Computed values

gas-phase reaction Fe(acac)2 → Fe(acac) + acac, acac: acetylacetonato
functional: PBE0-D3(BJ)
Fe-L bond length in the reactant (L = leaving ligand, bound through O): 1.953 Å
total Wiberg-Mayer bond order to the leaving ligand: 0.63
Q_Bader(L), L = leaving ligand, reactant geometry: -0.76 e
vertical bond dissociation energy, electronic energy only: 567 kJ/mol